With GGA-PBEsol, we obtain for ZrSn2 in Fddd a formation energy from the elements of -0.54 eV per atom.